Calculated properties

## bare Ir(111), N atom (bonded to H, and to 3 Ir of the surface) of intact adsorbed NH, coverage 0.98 per nm²
PBEsol ΔSCF on r2SCAN+rVV10 geometries results
N 1s core-level binding energy relative to EF (calibrated against one experimental peak): 398.30 eV

## TiAl2 (space group Cmmm, No. 65), Ti self-interstitial, with lattice parameters ordered a < b
r²SCAN results
remark: not checked against measurements; a lower path may exist; may not be converged with the cell's size; uses lower magnetic states in which it wasn't relaxed
activation volume of migration along the c axis: -1.0 Å^3
Vineyard prefactor of the jump rate, c-axis hop: 48 THz
magnitude of the imaginary frequency at the saddle point along c: 3.4 THz

## underdense amorphous InGaZnO4 of density 4.75 g/cm³, O atom (bonded to 1 In and 2 Ga; 3.73 Å from the defect) at an O vacancy holding two H (charge 0; as two H on metals; the missing O was bonded to 2 In, 1 Ga and 1 Zn; nearest metals In at 2.0 Å, Ga at 2.3 Å, In at 2.5 Å, Zn at 2.5 Å and Zn at 3.4 Å)
HSE06 on r2SCAN geometries results
remark: such values missed their lab check; a learned potential made the glass
C_Q(¹⁷O): 5.05 MHz

## initially bare (10-10) surface of GaN after replacing 1.0 N per nm² with 3 Cl each, removal of one surface atom as GaCl3(g), cell area 0.99 nm²
r2SCAN+rVV10 results
remark: not checked against measurements; an upper bound
lowest-energy removal cost among the sites examined, any ligands taken off the surface: 5.79 eV

## clean Rh(111), C atom (in C4O4W; bonded to O and W, and to 3 Rh of the surface) of reacted W(CO)6 (split into C4O4W (on Rh) and 2 × CO (on Rh)), 1.01 nm⁻² coverage
r2SCAN on r2SCAN+rVV10 geometries results
remark: other products may be lower
ground-state QTAIM charge of C: 0.53 e
Bader charge of C with the core hole (hole charge included): -0.15 e
core-hole-induced increase in the adsorbate's Bader electron count (overestimates CT): 1.07

## amorphous HfO2 with 6.7 OH per nm², reaction O-H* + Hf(MeCp)2Me(OMe) → O-Hf(MeCp)2Me* + MeOH (Hf(MeCp)2Me(OMe) = methoxo(methyl)bis(methylcyclopentadienyl)hafnium) at a full inhibitor layer of acetylacetone (enol) (bound by Hacac + OH* → C5H7O2* + H2O; 3.3 per nm²), 1.19 nm² cell, gas at 10 Pa
transition-state theory on ωB97M-V//r2SCAN+rVV10 results
remark: not checked against measurements; a higher saddle may lie on the way; a lower path may exist; a spectator ligand has slipped on or left its metal; a surface atom is drawn up, over an unknown barrier; an unconfirmed saddle; one patch of a glass that a learned potential made; with estimated vibrations
decadic logarithm of the rate coefficient in s⁻¹ for reaction out of the adsorbed state at 250 °C: -23.4

## the gas-phase reaction RuCp2 + SiH(OSiH3)3 → RuHCp + Si(OSiH3)3(cyclo[CHCHCHCHCH]), second reactant: a molecular model of a hydride; surface modeled: silica
PBE0-D3(BJ)//ωB97X-D3(BJ) results
remark: not checked against measurements
enthalpy change at 298 K from the separated reactants to the singlet activated complex of step 1 of 2: 129.2 kJ/mol

## SiCl adsorbed on Mo(110) with an Si precoverage of 16.9 nm⁻², A = 1.12 nm²
r2SCAN+rVV10//rev-vdW-DF2 results
remark: the same calculation in rev-vdW-DF2 missed its lab check on clean surfaces; the surface itself rearranges; an adsorbed state may be short-lived
change in E_ads with respect to the pristine surface (positive = less strongly bound): 1.62 eV